DFT results

Task: estimate the harmonic transition-state theory on RPBE//rev-vdW-DF2 result for the reaction HCl* → Cl* + H* on Al/Cu-terminated η2-CuAl(001) (axes b < c < a).
Answer: log10 of the forward rate coefficient in s⁻¹ at 200 °C 12.2, log10 of the forward rate coefficient in s⁻¹ at 300 °C 12.2, log10 of the forward rate coefficient in s⁻¹ at 400 °C 12.2, lg(k<sub>rev</sub>/s⁻¹) at 300 °C, site-normalised, unit coverages -1.8 and log10 of the reaction probability per gas-surface collision at 300 °C -2.4

Q: What does r²SCAN+rVV10 give for Ce-doped 180° (010) domain wall (Ce on the Zr site) in the polar orthorhombic Pca2_1 phase of ZrO<sub>2</sub> (tetragonal order reversed and polar layers in registry across the DW (local Pbca structure), defect charge 0, site (0, 0, 0) of the nonpolar reference cell, 1 defect/54 Å² of DW) (remark: not checked against measurements)?
A: The energy of attraction between the defect and the domain wall (negative if they repel) is 0.017 eV and the absolute value of the defect energy difference between the two domains is 0.000 eV.

Task: estimate the DFT-r2SCAN result for an H atom (neighbours Zn at 1.73 Å (which has 4 O), In at 1.96 Å (5 O); nearest O at 2.51 and 2.61 Å) at an O vacancy holding one H (charge -1; as H on metal; the missing O was bonded to 1 In, 1 Ga and 1 Zn; nearest metals Zn at 1.5 Å, In at 2.1 Å, Ga at 2.5 Å, Zn at 3.3 Å and Zn at 3.4 Å) in amorphous oxide with a metal composition of In:Ga:Zn = 5:1:3 (remark: such values missed their lab check, which had only other elements; a learned potential made the glass; it may ionize in a larger cell; metals trap two of the electrons, and in HSE06 such forms are almost never as stable as charge +1).
Answer: ²H quadrupole coupling constant C_Q 0.035 MHz and EFG asymmetry parameter η 0.88

Task: estimate the PBEsol on rescaled r²SCAN geometries result for one additional O atom incorporated in an amorphous Ta<sub>50</sub>N<sub>32</sub>O<sub>18</sub> matrix (before zero-point correction, for one supercell, atom in its lowest-energy position 2.10 Å, 2.12 Å, 2.16 Å and 2.18 Å from four nearby Ta atoms) (remark: not checked against measurements; the glass itself settled at a site, which makes this unsure; a most stable site has a host atom moved to another place, and a lower one may have been missed; a learned potential made the glass).
Answer: solution energy per atom at the most stable site relative to triplet O<sub>2</sub> gas -4.44 eV